Relaxed structures from a DFT study of the aqueous equilibrium [Ti(C2O4)2(H2O)3] ⇌ [Ti(C2O4)2(OH)(H2O)]⁻ + H2O + H⁺; ligand, in any protonation state: oxalate

They can include metastable forms and fragments. Learned potentials proposed many of the starting structures.

A dissolved species (4 C, 6 H, 11 O and 1 Ti atoms, singlet), relaxed in B3LYP-D4 in a continuum of water:
22
pbc="F F F"
Ti -0.059 -0.024 -0.053
O 1.733 0.484 -0.897
C 2.808 0.181 -0.25
O 3.958 0.402 -0.591
C 2.477 -0.538 1.093
O 1.178 -0.688 1.237
O 3.318 -0.906 1.882
O -1.195 -1.626 0.232
C -2.229 -1.59 1.022
O -2.969 -2.521 1.275
C -2.409 -0.173 1.613
O -1.462 0.619 1.199
O -3.32 0.132 2.358
O 0.398 1.991 0.552
O 0.298 -1.375 -1.633
O -1.127 0.926 -1.575
H 0.886 2.551 -0.075
H -0.351 2.506 0.897
H -0.429 -1.947 -1.933
H 0.808 -1.083 -2.407
H -1.457 1.831 -1.441
H -0.855 0.849 -2.506

A dissolved species (4 C, 4 H, 10 O and 1 Ti atoms, singlet), relaxed in B3LYP-D4 in a continuum of water:
19
pbc="F F F"
Ti -0.004 -0.15 0.055
O -1.175 0.544 1.462
C -0.79 1.598 2.132
O -1.385 2.143 3.035
C 0.596 2.101 1.616
O 1.026 1.324 0.64
O 1.17 3.065 2.059
O -1.015 0.703 -1.33
C -0.688 0.538 -2.591
O -1.259 1.014 -3.545
C 0.57 -0.378 -2.709
O 0.97 -0.751 -1.519
O 1.073 -0.676 -3.769
O -1.214 -1.805 0.157
O 1.278 -1.31 1.208
H -1.639 -2.082 0.989
H 2.185 -0.999 1.381
H 1.319 -2.276 1.09
H -1.018 -2.605 -0.362

A dissolved species (4 C, 6 H, 11 O and 1 Ti atoms, singlet), relaxed in B3LYP-D4 in a continuum of water:
22
pbc="F F F"
Ti -0.223 -0.601 0.082
O -2.162 -0.83 -0.286
C -2.682 -0.513 -1.436
O -3.853 -0.628 -1.745
C -1.596 0.041 -2.389
O -0.44 0.048 -1.811
O -1.84 0.41 -3.526
O 1.797 0.191 -0.683
C 1.946 1.379 -0.434
O 2.994 2.053 -0.806
C 0.839 2.112 0.36
O -0.126 1.317 0.657
O 0.953 3.297 0.625
O 0.385 -2.222 -0.326
O 1.315 -0.725 1.704
O -1.236 -1.024 1.921
H 2.923 2.987 -0.513
H 1.277 -2.606 -0.341
H 1.502 -1.618 2.038
H 1.183 -0.164 2.486
H -0.814 -1.549 2.621
H -2.142 -1.357 1.803

A dissolved species (4 C, 6 H, 11 O and 1 Ti atoms, singlet), relaxed in B3LYP-D4 in a continuum of water:
22
pbc="F F F"
Ti 0.234 -0.514 -0.151
O 1.824 -0.074 1.369
C 2.626 0.804 1.064
O 3.611 1.153 1.833
C 2.434 1.504 -0.294
O 1.427 1.031 -0.912
O 3.208 2.391 -0.637
O -0.767 0.185 -1.848
C -1.939 -0.192 -2.174
O -2.62 0.141 -3.139
C -2.495 -1.204 -1.155
O -1.776 -1.508 -0.209
O -3.683 -1.698 -1.321
O -0.246 -1.419 1.764
O -0.917 1.19 0.874
O 1.023 -1.784 -0.803
H -0.714 2.091 0.575
H -0.861 -2.17 1.734
H -0.916 1.226 1.843
H 4.131 1.868 1.407
H 0.508 -1.692 2.312
H -4.093 -1.329 -2.132

A dissolved species with 12 outer waters (4 C, 28 H, 22 O and 1 Ti atoms, singlet), relaxed in B3LYP-D4 in a continuum of water:
55
pbc="F F F"
Ti -0.848 0.308 -1.292
O -0.971 1.512 0.243
C -0.148 2.514 0.351
O -0.1 3.316 1.264
C 0.82 2.578 -0.867
O 0.565 1.622 -1.707
O 1.686 3.426 -0.981
O -2.235 1.195 -2.328
C -2.407 0.908 -3.59
O -3.225 1.399 -4.34
C -1.394 -0.185 -4.042
O -0.657 -0.576 -3.041
O -1.317 -0.589 -5.187
O -2.063 -0.923 -0.391
O 0.686 -0.838 -0.688
H -2.043 -1.024 0.629
H 1.284 -0.419 0.114
H 0.507 -1.773 -0.495
H -2.222 -1.857 -0.811
O 2.492 0.576 -3.687
H 1.808 0.886 -3.067
H 2.069 -0.138 -4.211
O 1.433 -1.495 -5.325
H 0.477 -1.291 -5.381
H 1.467 -2.317 -4.812
O 4.288 -1.063 1.757
H 4.169 -2.012 1.923
H 4.912 -1.023 1.015
O -2.021 -1.117 2.164
H -2.189 -2.006 2.512
H -1.153 -0.813 2.557
O -3.533 1.102 2.906
H -4.165 0.903 3.612
H -3.121 0.238 2.675
O -1.142 2.287 3.685
H -2.039 1.942 3.463
H -0.857 2.76 2.876
O 1.952 0.209 1.138
H 1.356 0.149 1.934
H 2.79 -0.263 1.371
O -0.036 -3.324 -2.844
H -0.048 -2.355 -2.986
H 0.746 -3.484 -2.294
O -2.386 -3.201 -1.473
H -1.525 -3.371 -1.938
H -2.481 -3.913 -0.821
O 0.203 -0.028 3.164
H -0.216 0.829 3.438
H 0.586 -0.43 3.98
O 1.363 -1.181 5.384
H 1.312 -2.15 5.359
H 0.927 -0.938 6.216
O 2.529 5.384 0.894
H 2.166 4.693 0.303
H 1.953 5.358 1.672

A dissolved species with 12 outer waters (4 C, 30 H, 23 O and 1 Ti atoms, singlet), relaxed in B3LYP-D4 in a continuum of water:
58
pbc="F F F"
Ti 0.342 0.212 1.382
O 2.207 0.698 0.531
C 3.252 0.331 1.178
O 4.415 0.407 0.792
C 2.898 -0.261 2.574
O 1.607 -0.326 2.752
O 3.745 -0.612 3.373
O -0.812 -1.385 1.825
C -1.85 -1.279 2.581
O -2.619 -2.187 2.872
C -2.021 0.168 3.08
O -1.068 0.918 2.633
O -2.947 0.53 3.79
O 0.755 2.237 1.835
O 0.817 -1.279 0.096
O -0.623 0.987 -0.223
H 1.445 2.638 1.285
H -0.02 2.891 1.865
H 0.199 -2.047 -0.121
H 1.388 -1.119 -0.712
H -0.601 1.977 -0.417
H -0.503 0.556 -1.134
O 1.694 -3.83 -2.174
H 1.476 -4.302 -2.992
H 0.845 -3.768 -1.677
O -1.918 -4.482 1.39
H -2.724 -4.977 1.178
H -2.218 -3.724 1.941
O -3.635 2.871 2.015
H -3.547 2.385 2.853
H -3.633 2.152 1.338
O -0.314 0.007 -2.613
H 0.607 -0.363 -2.625
H -0.342 0.705 -3.284
O 2.081 -1.119 -2.204
H 2.123 -2.096 -2.337
H 2.999 -0.749 -2.189
O 2.213 2.707 -1.438
H 2.274 1.942 -0.825
H 2.332 2.327 -2.322
O -0.618 -3.304 -0.718
H -1.111 -3.77 0.003
H -1.297 -2.891 -1.307
O -3.441 0.749 0.243
H -3.875 0.836 -0.618
H -2.483 0.765 0.045
O -1.146 4.01 1.656
H -1.016 4.044 0.686
H -2.046 3.617 1.785
O -0.35 3.48 -0.977
H -0.819 3.657 -1.807
H 0.599 3.319 -1.225
O 4.541 0.044 -1.989
H 4.556 0.275 -1.034
H 4.557 0.896 -2.451
O -2.284 -1.911 -2.373
H -1.618 -1.214 -2.574
H -2.464 -2.344 -3.221

A dissolved species with 12 outer waters (4 C, 30 H, 23 O and 1 Ti atoms, singlet), relaxed in B3LYP-D4 in a continuum of water:
58
pbc="F F F"
Ti -0.598 -0.641 0.536
O 1.412 -0.468 0.392
C 2.142 -0.746 1.406
O 3.362 -0.617 1.47
C 1.291 -1.294 2.587
O 0.03 -1.334 2.27
O 1.779 -1.636 3.649
O -1.896 -2.142 0.56
C -3.08 -2.02 1.065
O -3.918 -2.906 1.132
C -3.301 -0.579 1.573
O -2.251 0.143 1.379
O -4.348 -0.208 2.09
O -0.051 1.315 1.343
O 0.004 -1.987 -0.916
O -0.956 0.52 -1.095
H 0.548 1.762 0.707
H -0.803 1.951 1.49
H -0.719 -2.384 -1.498
H 0.77 -1.717 -1.512
H -1.715 1.215 -1.002
H -0.149 1.063 -1.325
O -2.486 -5.004 -0.449
H -3.028 -4.437 0.133
H -1.577 -4.935 -0.076
O -2.786 2.283 -0.867
H -2.649 2.969 -1.563
H -2.562 2.715 -0.009
O 1.217 2.074 -1.104
H 1.279 2.923 -1.564
H 2.09 1.623 -1.227
O -1.895 -3.102 -2.357
H -2.167 -3.846 -1.76
H -1.573 -3.525 -3.167
O 3.514 0.592 -1.312
H 3.555 0.205 -0.417
H 4.41 0.984 -1.451
O 5.836 0.883 1.41
H 5.766 1.62 2.036
H 4.974 0.427 1.464
O 1.976 -1.343 -2.559
H 1.609 -0.969 -3.375
H 2.568 -0.642 -2.197
O 0.152 -4.546 0.442
H 0.26 -3.671 0.02
H 0.823 -5.107 0.026
O 6.075 1.585 -1.253
H 6.138 2.548 -1.342
H 6.068 1.415 -0.279
O -4.137 2.385 3.127
H -3.953 2.292 4.074
H -4.253 1.463 2.799
O -2.421 4.147 -2.877
H -2.066 3.725 -3.676
H -1.765 4.826 -2.652
O -2.016 3.155 1.631
H -2.768 2.932 2.243
H -1.761 4.068 1.828

A dissolved species (4 C, 3 H, 10 O and 1 Ti atoms, charge -1, singlet), relaxed in B3LYP-D4 in a continuum of water:
18
pbc="F F F"
Ti -0.325 -0.21 -0.425
O -0.157 1.709 -0.751
C 0.928 2.186 -1.294
O 1.163 3.358 -1.518
C 1.93 1.043 -1.644
O 1.451 -0.117 -1.309
O 3.007 1.261 -2.168
O -1.843 0.079 0.825
C -1.622 0.177 2.102
O -2.463 0.375 2.963
C -0.11 0.007 2.439
O 0.594 -0.191 1.373
O 0.307 0.066 3.586
O -1.418 -0.704 -1.755
O 0.009 -2.268 -0.129
H -2.154 -1.331 -1.847
H -0.044 -2.881 -0.881
H 0.746 -2.559 0.435

A dissolved species (4 C, 5 H, 11 O and 1 Ti atoms, charge -1, singlet), relaxed in B3LYP-D4 in a continuum of water:
21
pbc="F F F"
Ti 0.164 -0.324 -0.002
O -0.734 1.465 -0.041
C -1.311 1.945 1.013
O -1.882 3.023 1.093
C -1.206 0.976 2.23
O -0.57 -0.104 1.948
O -1.698 1.267 3.317
O 1.674 0.301 -1.193
C 1.614 0.159 -2.478
O 2.472 0.494 -3.28
C 0.286 -0.512 -2.903
O -0.453 -0.775 -1.874
O 0.009 -0.751 -4.068
O 1.707 0.686 1.215
O 0.819 -1.925 0.491
O -1.887 -1.143 0.066
H 2.59 0.642 0.812
H 1.79 0.351 2.122
H 0.799 -2.409 1.331
H -2.103 -1.628 0.879
H -2.077 -1.738 -0.678

A dissolved species (4 C, 3 H, 10 O and 1 Ti atoms, charge -1, singlet), relaxed in B3LYP-D4 in a continuum of water:
18
pbc="F F F"
Ti -0.075 -0.093 -1.132
O 0.134 -1.068 0.938
C -0.919 -1.059 1.56
O -1.041 -1.561 2.755
C -2.167 -0.428 0.898
O -1.911 0.014 -0.277
O -3.229 -0.405 1.504
O 0.364 1.542 0.012
C 1.601 1.841 0.217
O 2.025 2.787 0.87
C 2.564 0.837 -0.486
O 1.919 -0.086 -1.128
O 3.779 0.946 -0.418
O -0.146 -1.798 -1.739
O -0.5 0.818 -2.626
H 0.211 -2.609 -1.345
H -1.963 -1.457 3.072
H -0.647 1.777 -2.675

A dissolved species (4 C, 5 H, 11 O and 1 Ti atoms, charge -1, singlet), relaxed in B3LYP-D4 in a continuum of water:
21
pbc="F F F"
Ti 0.156 -0.359 -1.399
O -0.149 0.93 0.285
C 0.503 1.215 1.322
O 1.672 0.881 1.604
C -0.237 2.093 2.37
O 0.49 2.37 3.441
O -1.37 2.489 2.228
O -1.816 -0.584 -1.492
C -2.416 -1.411 -0.691
O -3.618 -1.619 -0.648
C -1.411 -2.147 0.248
O -1.794 -2.966 1.075
O -0.194 -1.789 0.025
O 0.69 -1.522 -2.676
O 0.172 1.182 -2.367
O 2.128 -0.322 -0.678
H 2.608 -1.166 -0.687
H 1.214 -1.319 -3.468
H -0.176 2.042 -2.084
H 1.37 1.948 3.342
H 2.178 0.056 0.247

A dissolved species (4 C, 3 H, 10 O and 1 Ti atoms, charge -1, singlet), relaxed in B3LYP-D4 in a continuum of water:
18
pbc="F F F"
Ti 0.11 0.522 0.186
O 0.472 -1.211 -0.782
C 1.295 -2.063 -0.265
O 1.6 -3.152 -0.727
C 1.886 -1.543 1.08
O 1.435 -0.361 1.376
O 2.676 -2.196 1.741
O -1.429 0.857 -1.026
C -2.62 0.505 -0.646
O -3.652 0.63 -1.281
C -2.592 -0.122 0.782
O -1.379 -0.142 1.26
O -3.592 -0.524 1.344
O 0.397 2.122 0.941
O 1.375 1.191 -1.361
H 1.184 2.65 1.151
H 1.415 0.7 -2.198
H 1.42 2.138 -1.574

A dissolved species (4 C, 3 H, 10 O and 1 Ti atoms, charge -1, singlet), relaxed in B3LYP-D4 in a continuum of water:
18
pbc="F F F"
Ti -1.102 0.094 -0.064
O -1.149 -1.339 1.325
C -0.491 -1.19 2.432
O -0.438 -1.995 3.349
C 0.255 0.178 2.485
O 0.058 0.87 1.414
O 0.926 0.507 3.454
O -0.182 1.422 -1.281
C 0.992 1.257 -1.768
O 1.619 2.007 -2.502
C 1.62 -0.088 -1.33
O 2.814 -0.378 -1.763
O 0.979 -0.829 -0.6
O -2.56 1.093 0.289
O -1.71 -1.047 -1.33
H -1.372 -1.913 -1.606
H -3.411 1.006 -0.172
H 3.151 0.345 -2.334

A dissolved species (4 C, 5 H, 11 O and 1 Ti atoms, charge -1, singlet), relaxed in B3LYP-D4 in a continuum of water:
21
pbc="F F F"
Ti 0.347 -0.125 0.162
O -1.028 -1.02 1.342
C -1.473 -0.452 2.414
O -2.283 -0.922 3.198
C -0.839 0.947 2.605
O 0.01 1.198 1.663
O -1.124 1.684 3.536
O -0.891 0.962 -0.996
C -1.673 0.367 -1.837
O -2.505 0.906 -2.554
C -1.45 -1.176 -1.853
O -0.523 -1.543 -1.037
O -2.105 -1.911 -2.583
O 1.7 -1.126 0.798
O 1.677 1.619 -0.079
O 1.537 -0.279 -1.812
H 2.525 -1.452 0.407
H 2.633 1.45 -0.123
H 1.545 2.19 0.698
H 2.498 -0.146 -1.775
H 1.421 -1.172 -2.175

A dissolved species with 12 outer waters (4 C, 27 H, 22 O and 1 Ti atoms, charge -1, singlet), relaxed in B3LYP-D4 in a continuum of water:
54
pbc="F F F"
Ti -0.412 0.323 0.08
O -0.451 2.313 0.153
C 0.445 3 -0.472
O 0.534 4.22 -0.504
C 1.453 2.086 -1.225
O 1.172 0.833 -1.062
O 2.383 2.533 -1.88
O -1.588 0.199 1.687
C -1.076 0.076 2.88
O -1.707 -0.018 3.917
C 0.479 0.054 2.834
O 0.939 0.245 1.66
O 1.15 -0.145 3.852
O -1.689 0.054 -1.098
O 0.131 -1.603 -0.05
H -2.297 -0.708 -1.442
H -0.158 -2.19 -0.812
H 1.051 -1.918 0.251
O -0.56 -3.096 -2.108
H -0.312 -4.032 -2.054
H 0.023 -2.687 -2.812
O 3.112 5.225 -2.344
H 3.905 5.109 -2.889
H 2.813 4.312 -2.149
O 2.975 -1.097 -1.914
H 2.42 -0.338 -1.623
H 3.805 -0.704 -2.226
O -4.332 -0.191 1.38
H -3.376 -0.014 1.522
H -4.731 -0.119 2.26
O 0.989 -1.755 -3.822
H 1.758 -1.547 -3.247
H 0.463 -0.92 -3.848
O 3.545 -1.244 2.795
H 2.781 -0.839 3.262
H 3.908 -1.89 3.42
O -4.505 -2.643 0.192
H -4.459 -1.79 0.694
H -4.055 -3.291 0.756
O -3.04 -1.905 -1.981
H -2.266 -2.503 -2.085
H -3.562 -2.258 -1.215
O -0.592 0.538 -3.738
H -1.339 0.492 -4.353
H -0.996 0.457 -2.85
O 2.523 -2.416 0.504
H 2.928 -1.984 -0.28
H 2.919 -1.986 1.3
O 0.37 -0.611 6.495
H 0.551 -0.435 5.546
H -0.596 -0.596 6.56
O -1.45 5.652 0.899
H -0.752 5.166 0.409
H -1.226 6.587 0.779

A dissolved species with 12 outer waters (4 C, 27 H, 22 O and 1 Ti atoms, charge -1, singlet), relaxed in B3LYP-D4 in a continuum of water:
54
pbc="F F F"
Ti -0.807 -0.326 0.483
O -0.352 1.595 0.209
C 0.858 1.942 -0.041
O 1.238 3.084 -0.285
C 1.826 0.727 -0.017
O 1.192 -0.368 0.273
O 3.016 0.839 -0.258
O -2.693 0.261 0.833
C -3.098 0.445 2.048
O -4.244 0.725 2.373
C -1.946 0.252 3.077
O -0.853 -0.103 2.487
O -2.11 0.427 4.275
O -1.366 -0.718 -1.172
O -0.71 -2.292 0.95
H -2.323 -0.763 -1.497
H -0.451 -2.863 0.179
H -0.201 -2.609 1.766
O 3.821 4.029 0.216
H 2.954 3.656 -0.056
H 4.433 3.772 -0.49
O -3.861 -0.79 -1.976
H -4.489 -0.45 -1.289
H -4.152 -1.696 -2.158
O -3.273 2.611 -0.901
H -2.51 3.226 -0.834
H -3.029 1.84 -0.36
O -1.186 4.532 -0.756
H -1.088 5.008 -1.595
H -0.315 4.107 -0.606
O 0.636 0.259 -3.041
H 1.245 -0.512 -2.988
H -0.099 0.01 -2.449
O -0.025 -3.233 -1.476
H -0.424 -4.015 -1.888
H -0.577 -2.476 -1.757
O 2.221 -2.05 -2.834
H 1.566 -2.561 -2.317
H 2.978 -1.898 -2.223
O 0.791 -3.075 2.933
H 0.66 -3.999 3.198
H 1.59 -3.078 2.353
O -5.655 0.239 -0.13
H -5.247 0.427 0.742
H -6.4 -0.349 0.063
O 2.595 -2.756 0.87
H 2.102 -1.94 0.631
H 2.236 -3.433 0.274
O 4.332 2.485 2.481
H 4.185 3.059 1.693
H 4.699 3.079 3.151
O 4.332 -1.521 -1.048
H 3.982 -0.647 -0.773
H 3.995 -2.111 -0.345

A dissolved species with 12 outer waters (4 C, 27 H, 22 O and 1 Ti atoms, charge -1, singlet), relaxed in B3LYP-D4 in a continuum of water:
54
pbc="F F F"
Ti 0.547 0.011 0.114
O 0.497 -0.827 2.192
C -0.635 -1.046 2.634
O -0.835 -1.521 3.809
C -1.81 -0.702 1.671
O -1.372 -0.308 0.533
O -2.991 -0.793 1.989
O 0.347 1.743 1.238
C 1.406 2.335 1.658
O 1.457 3.369 2.319
C 2.703 1.588 1.225
O 2.44 0.525 0.525
O 3.815 1.99 1.522
O 1.013 -1.639 -0.454
O 0.22 0.878 -1.44
H 1.805 -2.228 -0.255
H -1.827 -1.662 4.1
H -0.03 1.852 -1.512
O -0.528 3.407 -1.587
H -1.185 3.395 -0.845
H -1.045 3.569 -2.39
O -2.062 3.031 0.644
H -2.782 2.394 0.413
H -1.312 2.477 0.948
O 3.75 -0.593 -3.536
H 3.994 -1.383 -4.041
H 2.767 -0.508 -3.65
O -2.475 0.358 -2.383
H -1.545 0.426 -2.085
H -2.592 -0.58 -2.599
O -3.236 -1.893 4.51
H -3.619 -1.477 3.712
H -3.497 -1.325 5.254
O 4.479 -0.839 -0.883
H 3.841 -0.279 -0.394
H 4.218 -0.745 -1.832
O -3.975 1.163 -0.141
H -3.842 0.467 0.528
H -3.487 0.834 -0.932
O -0.146 -2.61 -2.803
H 0.257 -3.47 -2.992
H 0.234 -2.336 -1.938
O -1.033 4.705 2.726
H -1.595 4.246 2.072
H -0.166 4.259 2.626
O 3.188 -3.051 -0.026
H 3.27 -3.784 -0.655
H 3.785 -2.334 -0.373
O 1.049 -0.296 -3.819
H 0.645 -1.175 -3.641
H 0.785 0.222 -3.025
O -0.88 -3.55 0.702
H -0.275 -2.903 0.288
H -1.733 -3.383 0.275

A dissolved species with 12 outer waters (4 C, 27 H, 22 O and 1 Ti atoms, charge -1, singlet), relaxed in B3LYP-D4 in a continuum of water:
54
pbc="F F F"
Ti -0.45 0.818 -0.01
O -0.492 -0.42 1.828
C -1.588 -0.482 2.398
O -1.791 -1.236 3.412
C -2.71 0.412 1.799
O -2.316 1.008 0.732
O -3.81 0.506 2.327
O 0.176 2.194 1.398
C 1.4 2.171 1.79
O 1.909 2.863 2.665
C 2.235 1.122 1
O 1.555 0.562 0.06
O 3.406 0.861 1.265
O -0.558 -0.787 -0.881
O -0.709 1.963 -1.337
H -0.08 -1.575 -0.506
H -2.77 -1.314 3.86
H -1.185 2.799 -1.647
O -1.915 4.019 -2.378
H -1.669 3.852 -3.325
H -1.515 4.874 -2.153
O 0.329 1.221 -3.824
H 0.02 1.504 -2.934
H -0.084 0.329 -3.918
O 0.868 -2.838 0.192
H 0.918 -3.612 -0.389
H 1.807 -2.522 0.283
O 3.821 -1.977 -2.378
H 4.738 -1.921 -2.687
H 3.435 -1.079 -2.546
O -1.128 3.31 -4.898
H -0.613 2.505 -4.643
H -1.861 2.981 -5.44
O -3.918 -1.587 4.606
H -3.873 -2.484 4.974
H -4.727 -1.564 4.026
O 3.468 -2.009 0.36
H 3.534 -1.076 0.642
H 3.676 -1.995 -0.606
O 5.09 1.934 3.247
H 5.905 1.439 3.082
H 4.458 1.598 2.575
O -5.97 -1.21 2.901
H -5.394 -0.579 2.428
H -6.135 -1.925 2.267
O 2.727 0.503 -2.524
H 1.959 0.725 -3.097
H 2.356 0.513 -1.619
O -0.132 -3.69 2.685
H 0.217 -3.361 1.827
H -0.655 -2.951 3.036
O -0.873 -1.251 -3.563
H -0.779 -1.137 -2.584
H -0.303 -2.004 -3.781

A dissolved species with 12 outer waters (4 C, 29 H, 23 O and 1 Ti atoms, charge -1, singlet), relaxed in B3LYP-D4 in a continuum of water:
57
pbc="F F F"
Ti 0.502 -0.214 -0.852
O -0.612 1.484 -1.181
C -1.385 1.937 -0.263
O -2.111 2.926 -0.349
C -1.317 1.07 1.03
O -0.529 0.081 0.914
O -1.976 1.331 2.046
O 2.048 0.577 -1.921
C 2.207 0.319 -3.168
O 3.138 0.702 -3.873
C 1.061 -0.564 -3.705
O 0.214 -0.84 -2.782
O 1.004 -0.938 -4.875
O 1.73 1.001 0.457
O 1.281 -1.683 -0.175
O -1.366 -1.287 -0.973
H 2.713 0.944 0.289
H 1.604 0.825 1.424
H 1.12 -2.079 0.733
H -1.723 -1.619 -0.11
H -1.394 -2.058 -1.603
O -2.452 -2.258 1.349
H -2.007 -1.891 2.14
H -2.338 -3.218 1.422
O 0.795 -2.679 2.244
H 1.601 -2.694 2.783
H 0.19 -2.065 2.711
O 4.396 0.744 0.123
H 4.652 1.219 -0.702
H 4.38 -0.208 -0.136
O -2.453 3.548 3.661
H -1.656 4.092 3.749
H -2.175 2.779 3.118
O -1.584 -3.461 -2.559
H -1.389 -3.243 -3.505
H -0.907 -4.108 -2.308
O 4.013 -1.889 -0.668
H 3.042 -1.886 -0.503
H 4.363 -2.59 -0.098
O 1.47 0.61 3.167
H 2.222 0.111 3.522
H 0.685 0.065 3.381
O -1.103 -2.744 -5.163
H -0.803 -3.466 -5.737
H -0.346 -2.114 -5.125
O -1.04 -0.883 3.534
H -1.465 -0.072 3.172
H -1.38 -0.989 4.436
O -3.938 4.177 1.356
H -3.309 3.714 0.76
H -3.504 4.105 2.235
O 5.059 2.001 -2.289
H 4.844 2.946 -2.272
H 4.386 1.601 -2.886
O -6.168 2.563 1.458
H -5.382 3.162 1.415
H -6.908 3.107 1.15

A dissolved species with 12 outer waters (4 C, 29 H, 23 O and 1 Ti atoms, charge -1, singlet), relaxed in B3LYP-D4 in a continuum of water:
57
pbc="F F F"
Ti 0.112 0.27 -0.956
O -1.075 1.91 -1.131
C -1.72 2.37 -0.116
O -2.44 3.363 -0.109
C -1.479 1.501 1.155
O -0.67 0.544 0.935
O -2.02 1.733 2.241
O 1.578 0.876 -2.213
C 1.504 0.668 -3.481
O 2.366 0.951 -4.307
C 0.168 -0.004 -3.86
O -0.55 -0.227 -2.818
O -0.129 -0.277 -5.019
O 1.504 1.42 0.16
O 0.91 -1.289 -0.41
O -1.75 -0.914 -0.761
H 2.454 1.409 -0.153
H 1.538 1.16 1.122
H 0.487 -1.798 0.33
H -1.712 -1.375 0.102
H -1.825 -1.642 -1.434
O 3.674 -1.502 -0.463
H 2.691 -1.459 -0.412
H 3.945 -1.989 0.329
O 4.608 2.041 -3.024
H 3.854 1.657 -3.528
H 5.401 1.644 -3.416
O 1.779 0.664 2.748
H 2.467 -0.019 2.772
H 0.967 0.222 3.096
O 4.112 1.232 -0.409
H 4.322 1.505 -1.333
H 4.087 0.246 -0.432
O -4.018 4.978 1.621
H -4.079 4.434 2.436
H -3.467 4.426 1.031
O -1.021 -0.889 6.315
H -0.193 -1.079 6.784
H -1.581 -1.662 6.491
O -1.847 -3.006 -2.493
H -2.267 -3.803 -2.136
H -0.875 -3.2 -2.522
O -3.883 3.15 3.76
H -3.257 2.629 3.211
H -4.67 2.59 3.837
O 0.867 -3.161 -2.499
H 0.978 -2.518 -1.763
H 1.283 -3.978 -2.185
O -0.7 -2.297 1.535
H -0.772 -3.208 1.857
H -0.683 -1.72 2.338
O -2.418 -1.997 -5.065
H -2.297 -2.405 -4.181
H -1.674 -1.363 -5.121
O -0.609 -0.463 3.62
H -1.203 0.264 3.343
H -0.772 -0.616 4.58

A dissolved species with 12 outer waters (4 C, 29 H, 23 O and 1 Ti atoms, charge -1, singlet), relaxed in B3LYP-D4 in a continuum of water:
57
pbc="F F F"
Ti -0.141 0.163 -0.347
O 1.569 0.231 0.786
C 2.713 0.148 0.226
O 3.797 0.181 0.811
C 2.596 0.005 -1.319
O 1.368 -0.026 -1.701
O 3.583 -0.064 -2.046
O -1.101 -1.2 -1.517
C -2.052 -0.845 -2.303
O -2.72 -1.591 -3.012
C -2.269 0.683 -2.257
O -1.43 1.25 -1.462
O -3.139 1.253 -2.907
O -1.171 0.232 1.177
O 0.306 -1.883 0.4
O 0.384 2.206 -0.134
H -0.8 -0.15 2.01
H 0.531 -1.796 1.354
H -0.5 -2.477 0.378
H 0.803 2.408 0.746
H -0.351 2.877 -0.239
O 0.361 -1.043 3.081
H 1.161 -0.508 3.293
H 0.121 -1.51 3.894
O -2.793 2.409 1.728
H -2.654 2.64 2.658
H -2.213 1.627 1.57
O -1.89 -3.417 0.454
H -1.933 -3.934 1.273
H -2.575 -2.711 0.556
O -1.536 4.068 -0.097
H -2.1 4.07 -0.907
H -2.062 3.578 0.578
O 1.388 2.865 2.3
H 0.638 3.119 2.859
H 1.8 2.097 2.758
O 2.63 0.588 3.409
H 3.195 0.394 2.628
H 3.227 0.625 4.171
O 2.301 -3.243 -0.995
H 1.985 -4.158 -1.031
H 1.602 -2.757 -0.502
O 4.866 -3.187 0.126
H 3.957 -3.188 -0.247
H 5.322 -2.455 -0.341
O 6.076 -1.036 -1.288
H 5.224 -0.595 -1.503
H 6.506 -0.443 -0.653
O -3.521 -1.215 0.64
H -2.765 -0.631 0.874
H -4.125 -1.16 1.395
O -3.083 4.01 -2.408
H -3.995 4.309 -2.27
H -3.158 3.048 -2.609
O -4.827 -0.942 -4.756
H -5.023 -1.808 -5.14
H -4.085 -1.11 -4.135

A dissolved species with 12 outer waters (4 C, 29 H, 23 O and 1 Ti atoms, charge -1, singlet), relaxed in B3LYP-D4 in a continuum of water:
57
pbc="F F F"
Ti 0.232 0.18 -0.422
O 1.585 0.165 1.148
C 2.831 0.22 0.904
O 3.722 0.234 1.762
C 3.134 0.268 -0.619
O 2.055 0.283 -1.32
O 4.283 0.288 -1.05
O -0.77 -0.98 -1.747
C -1.314 -0.472 -2.799
O -1.976 -1.079 -3.634
C -1.037 1.043 -2.897
O -0.349 1.454 -1.891
O -1.445 1.732 -3.826
O -1.135 0.195 0.807
O 0.679 -1.852 0.027
O 0.532 2.247 0.274
H -0.969 0.636 1.681
H 0.812 -2.007 1.004
H 0.004 -2.523 -0.25
H 0.52 2.238 1.254
H -0.221 2.845 0.016
O -0.192 1.54 2.973
H 0.505 1.005 3.419
H -0.689 1.982 3.677
O -2.728 -1.992 1.192
H -2.151 -1.193 1.108
H -2.91 -2.094 2.138
O 1.871 -0.1 3.971
H 2.635 0.068 3.379
H 2.229 -0.125 4.872
O -1.279 -3.722 -0.321
H -1.849 -3.232 0.324
H -1.065 -4.568 0.102
O -1.619 3.788 -0.315
H -1.856 4.432 0.368
H -2.322 3.088 -0.286
O -4.68 -2.068 -0.851
H -4.072 -1.987 -0.087
H -4.156 -2.585 -1.502
O 6.492 0.45 1.437
H 5.514 0.374 1.495
H 6.785 0.522 2.358
O 0.851 -2.378 2.672
H 1.176 -1.603 3.185
H -0.067 -2.5 2.959
O -3.263 1.617 -0.341
H -2.599 1.033 0.088
H -4.039 1.587 0.239
O -1.434 4.49 -3.041
H -1.501 4.336 -2.074
H -1.395 3.584 -3.409
O -2.941 -3.511 -2.568
H -2.317 -3.685 -1.829
H -2.561 -2.727 -3.019
O 4.525 0.371 -3.846
H 5.477 0.347 -4.022
H 4.452 0.34 -2.866
